crystal & space group & case & functional & ionization potential [eV] \\
\hline
In4PAs3 & Pmn21 & (010) surface, 17.1 Å film & r2SCAN meta-GGA & 5.1 \\